[r2SCAN meta-GGA] Lu₂ReSi₃ (P6₃/mmc, hexagonal): magnetic moment = 0.00 μB per atom
[r2SCAN+rVV10] Sr₃TaF₁₁ (Cmce, orthorhombic): magnetic moment = 0.00 μB per atom
[r2SCAN meta-GGA] KCa4Ni4Ru8P12 (Cmmm): magnetic moment = 0.00 μB per atom
[r2SCAN+rVV10] Na₂Zn₇Sn₂As₈ (Pmmn, orthorhombic): magnetic moment = 0.00 μB per atom